Computed values

We ran BEEF-vdW on rescaled rev-vdW-DF2 geometries on N at a subsurface interstitial site of the Al/Rh-terminated RhAl(110) surface (N coverage 5.3 atoms/nm² (4 per cell), most weakly bound atom at its most stable site 2.15–4.3 Å below the surface, the rest staying adsorbed) (remark: the same calculation in rev-vdW-DF2 missed its lab check on pure metals; reference state: metastable, as a structure with two adatoms bonded lies lower) and found that its energy relative to the adsorbed state N* is 2.08 eV.
When Si-terminated RhSi(011) (MnP type) with subsurface interstitial N (b < a < c, N adlayer at 5.1 nm⁻² (4/cell), most weakly held adatom, most stable site in the 2.15–4.3 Å depth range, coadsorbed atoms left on the surface) is calculated with BEEF-vdW on rescaled rev-vdW-DF2 geometries (remark: the same calculation in rev-vdW-DF2 missed its lab check on pure metals; reference state: metastable, as a structure with another adatom moved lies lower), the energy relative to the adsorbed state N* is 0.87 eV.